Computed values

optB88-vdW//r2SCAN+rVV10 predicts that MoO2Cl2 adsorbed on a full inhibitor layer of (dimethylamino)dimethyl(3,3,3-trifluoropropyl)silane (bound by SiMe2(C2H4CF3)(NMe2) → SiC7H15NF3* + ½ H2; 2.0 per nm²) on clean (110) facet of Mo (1.54 nm² cell) (remark: not checked against measurements; the adsorbed precursor is ionized, so this holds only at about one per cell) has a ΔE_ads for the molecularly adsorbed state (negative = stable) of -0.93 eV.

r2SCAN+rVV10 predicts that MoCl5 adsorbed on a full inhibitor layer of butanethiol (bound by BuSH + OH* → C4H9S* + H2O; 5.8 per nm²), less one molecule per cell, on hydroxylated hexagonal La2O3(0001), with 10.0 OH per nm² (1.20 nm² cell) (remark: not checked against measurements; the slab has a lower form; the surface has many forms, and lower ones may exist) has a ΔE_ads for the molecularly adsorbed state (negative = stable) of -0.84 eV.

HSE06-D3(BJ)//r2SCAN+rVV10 predicts that diethylzinc adsorbed on a full inhibitor layer of aniline (bound by aniline + OH* → C6H6N* + H2O; 4.2 per nm²), less one molecule per cell, on amorphous HfO2 film surface with an areal OH density of 6.7/nm² (1.19 nm² cell) (remark: not checked against measurements; one patch of a glass that a learned potential made) has a ΔE_ads for the molecularly adsorbed state (negative = stable) of -0.80 eV.

r2SCAN+rVV10 gives dicarbonyl(cyclopentadienyl)cobalt adsorbed on a full inhibitor layer of acetylacetone (enol) (bound by Hacac → C5H7O2* + ½ H2; 2.7 per nm²), less one molecule per cell, on bare Co(0001) (1.47 nm² cell) (remark: not checked against measurements) a ΔE_ads for the molecularly adsorbed state (negative = stable) of -2.28 eV.

r2SCAN+rVV10 gives Mo(CO)6 adsorbed on a full inhibitor layer of bis(dimethylamino)dimethylsilane (bound by SiMe2(NMe2)2 → SiC4H12N* + C2H6N*; 1.1 per nm²) on pristine TiN(100) (1.78 nm² cell) (remark: not checked against measurements) a ΔE_ads for the molecularly adsorbed state (negative = stable) of -0.76 eV.

optB88-vdW//r2SCAN+rVV10 predicts that tricarbonyl(trimethylenemethane)ruthenium adsorbed on bare Cu(100) (1.01 nm² cell) (remark: not checked against measurements; the adsorbed molecule has a nearly broken bond) has a ΔE_ads for the molecularly adsorbed state (negative = stable) of -1.36 eV.

rev-vdW-DF2//r2SCAN+rVV10 predicts that MoO2Br2 adsorbed on a full inhibitor layer of butanethiol (bound by BuSH → C4H9S* + ½ H2; 6.1 per nm²) on clean (110) facet of W (1.48 nm² cell) (remark: not checked against measurements; the adsorbed precursor is ionized, so this holds only at about one per cell) has a ΔE_ads for the molecularly adsorbed state (negative = stable) of -0.68 eV.

rev-vdW-DF2//r2SCAN+rVV10 predicts that tetrakis(dimethylamido)hafnium adsorbed on a full inhibitor layer of butylphosphonic acid (bound by BuPO3H2 + OH* → PC4H10O3* + H2O; 3.4 per nm²) on a-MoO3 surface (4.1 OH nm⁻²) representing the native oxide of molybdenum (1.46 nm² cell) (remark: not checked against measurements; includes a rearrangement of the surface; its electronic state is in doubt; one patch of a glass that a learned potential made) has a ΔE_ads for the molecularly adsorbed state (negative = stable) of -1.02 eV.